Simulation summary

[ωB97M-V/SMD//B3LYP-D4] third transition state in the aqueous cleavage of the Si-B bond of SiF3-BH3⁻ (a cluster model of boron-doped silicon) by F⁻, 3 further explicit waters, etchant at 1 mol/L, associative path; at this point: Si-F forms and Si-B breaks (remark: continuum solvation is poor at so high a charge): Wiberg index of the scissile Si–B bond to the leaving group = 0.18, IAO partial charge of the central Si = 1.98 e, leaving-boron IAO charge = -0.33 e, WBI of the forming Si–F bond = 0.07